Computed values

compound  system  theory  remark  result
CH2CHCCH on the Al-terminated (10-11) surface of Ni2Al3  -  rev-vdW-DF2  this method missed its lab check  surface binding energy of the adsorbate, Eb (negative if bound) -3.63 eV; E_f (vs. CH4(g), H2(g)) 3.27 eV
SiH2(NHtBu)2 adsorbed on fluorinated bixbyite In2O3(111), with 3.4 bridging F per nm²  coverage 0.56 per nm², intact  rev-vdW-DF2//r2SCAN+rVV10  not checked against measurements; at best metastable, as a reacted form is lower in r2SCAN+rVV10  adsorption energy, negative when adsorption is favourable -1.61 eV
MoF6 adsorbed on hydroxylated wurtzite ZnO(0001) with 5.6 bridging OH per nm²  non-dissociative adsorption, θ = 0.92 nm⁻²  ωB97M-V//r2SCAN+rVV10  not checked against measurements; partly dissociated, with a bond stretched by over 18%; the slab has an unscreened polarization field; a bond of the surface opens  adsorption energy, negative when adsorption is favourable -3.33 eV
H2O adsorbed on Ir(111) precovered with 7.8 CO per nm²  1.03 nm² cell  r2SCAN+rVV10//rev-vdW-DF2  the same calculation in rev-vdW-DF2 missed its lab check on clean surfaces  surface binding energy of the adsorbate, Eb (negative if bound) -0.52 eV
Mo(PF3)6 on Si-terminated tetragonal MoSi2(112) with 3.6 CH3 nm⁻² preadsorbed  1.65 nm² surface supercell  RPBE//rev-vdW-DF2  the same calculation in rev-vdW-DF2 missed its lab check on clean surfaces  surface binding energy of the adsorbate, Eb (negative if bound) 0.35 eV; adsorption energy difference from the bare surface (positive if weaker) 0.02 eV
MeNH2 adsorbed on bare monoclinic HfO2(-111)  non-dissociative adsorption, θ = 0.76 nm⁻²  HSE06-D3//r2SCAN+rVV10  -  adsorption energy, negative when adsorption is favourable -1.59 eV
SiCl2 adsorbed on Si-terminated Mo3Si(110) precovered with 8.9 C per nm²  1.35 nm² cell  rev-vdW-DF2  this method missed its lab check on clean surfaces; the surface itself rearranges; an adsorbed state may be short-lived; may include a further rebuilding of the surface  surface binding energy of the adsorbate, Eb (negative if bound) -2.01 eV; adsorption energy difference from the bare surface (positive if weaker) 0.37 eV
CuI adsorbed on η2-CuAl(001) terminated by Al and Cu (axes b < c < a)  -  optB88-vdW//rev-vdW-DF2  the same calculation in rev-vdW-DF2 missed its lab check  surface binding energy of the adsorbate, Eb (negative if bound) -3.33 eV; formation energy w.r.t. Cu(s) + HI(g) + H2(g) -1.74 eV
H2O2/Pt(111)  -  r2SCAN+rVV10//rev-vdW-DF2  the same calculation in rev-vdW-DF2 missed its lab check; some starts fell apart, so it may be short-lived  surface binding energy of the adsorbate, Eb (negative if bound) -0.66 eV; E_f (vs. H2O(g), H2(g)) 2.97 eV
MoF6 on fluorinated rutile SnO2(110) (4.7 terminal F and 4.7 bridging F per nm²)  non-dissociative adsorption, θ = 0.78 nm⁻²  RPBE-D3//r2SCAN+rVV10  not checked against measurements; depends on the slab's thickness  adsorption energy, negative when adsorption is favourable -0.26 eV
octafluorocyclobutane adsorbed on bare β-Si3N4(0001)  coverage 0.67 per nm², intact  ωB97M-V//r2SCAN+rVV10  not checked against measurements; the surface is metastable, as it has a lower form; at best metastable, as a reacted form is lower in r2SCAN+rVV10  adsorption energy, negative when adsorption is favourable -0.70 eV
Rh(EtCp)(cod) adsorbed on Rh(211) precovered with 11.2 H per nm²  1.78 nm² cell, cod: 1,5-cyclooctadiene  r2SCAN+rVV10//rev-vdW-DF2  the same calculation in rev-vdW-DF2 missed its lab check on clean surfaces; an adsorbate's ring lies on the surface, and has nearly left its metal; the slab's lower magnetic state isn't used  surface binding energy of the adsorbate, Eb (negative if bound) -3.01 eV
pyridine adsorbed on InP(100)-(2×2), ending in P dimers with one H each  non-dissociative adsorption, θ = 0.72 nm⁻²  rev-vdW-DF2//r2SCAN+rVV10  not checked against measurements  adsorption energy, negative when adsorption is favourable -0.61 eV
W(NtBu)2(NMe2)2 adsorbed on bare GaAs(110)  coverage 0.55 per nm², intact  HSE06-D3//r2SCAN+rVV10  the same calculation in r2SCAN+rVV10 missed its lab check  adsorption energy, negative when adsorption is favourable -1.72 eV
SiMe3(NMe2) adsorbed on bare anatase TiO2(001)  non-dissociative adsorption, θ = 0.78 nm⁻²  rev-vdW-DF2//r2SCAN+rVV10  not checked against measurements; the clean slab may have lower forms; the real surface's reconstruction is left out  adsorption energy, negative when adsorption is favourable -1.77 eV
HfCp(NMe2)3 adsorbed on a free monolayer of WS2  non-dissociative adsorption, θ = 0.72 nm⁻²  r2SCAN+rVV10  not checked against measurements  adsorption energy, negative when adsorption is favourable -0.74 eV
Al(C2H5)3 adsorbed on Al/Ni-terminated NiAl(110) precovered with 1.2 iPr-dad per nm²  1.64 nm² cell, iPr-dad: 1,4-diisopropyl-1,4-diazabutadiene  RPBE//rev-vdW-DF2  the same calculation in rev-vdW-DF2 missed its lab check on clean surfaces  surface binding energy of the adsorbate, Eb (negative if bound) 1.14 eV
RuCp2 adsorbed on AlN(10-10), with one NH2 on each top Al and one H on each top N  non-dissociative adsorption, θ = 1.08 nm⁻²  rev-vdW-DF2//r2SCAN+rVV10  not checked against measurements  adsorption energy, negative when adsorption is favourable -0.48 eV
SiH3(NMe2) adsorbed on bare NiO(100)  coverage 0.73 per nm², intact  r2SCAN+rVV10  not checked against measurements; no Hubbard U  adsorption energy, negative when adsorption is favourable -1.96 eV
CO on SH/H-terminated Ge(100)-(2×1), one of each per dimer, with the SH groups all on one side of the dimer row  non-dissociative adsorption, θ = 0.78 nm⁻²  rev-vdW-DF2//r2SCAN+rVV10  not checked against measurements  adsorption energy, negative when adsorption is favourable -0.12 eV
TaCl5 adsorbed on Al-terminated Al3Ta(110) precovered with 17.9 Ta per nm²  1.4 nm² cell  r2SCAN+rVV10//rev-vdW-DF2  the same calculation in rev-vdW-DF2 missed its lab check on clean surfaces; an adsorbed state may be short-lived; it may split as it lands  surface binding energy of the adsorbate, Eb (negative if bound) -7.76 eV; adsorption energy difference from the bare surface (positive if weaker) -5.19 eV
SiH3(NiPr2) adsorbed at a hydroxylated β-Ga2O3(010) surface with 5.8 singly coordinated and 5.8 bridging OH per nm²  non-dissociative adsorption, θ = 0.73 nm⁻²  ωB97M-V//r2SCAN+rVV10  not checked against measurements  adsorption energy, negative when adsorption is favourable -0.91 eV
adsorbed TiBr4 on the aluminum-terminated (110) surface of Al3Ti already bearing 5.7 C2H5 per square nanometer  1.4 nm² surface supercell  optB88-vdW//rev-vdW-DF2  the same calculation in rev-vdW-DF2 missed its lab check on clean surfaces  surface binding energy of the adsorbate, Eb (negative if bound) -0.55 eV
Si3H8 adsorbed on Co/Si-terminated CoSi(100) precovered with 13.7 Si per nm²  1.17 nm² cell  optB88-vdW//rev-vdW-DF2  the same calculation in rev-vdW-DF2 missed its lab check on clean surfaces  surface binding energy of the adsorbate, Eb (negative if bound) -0.68 eV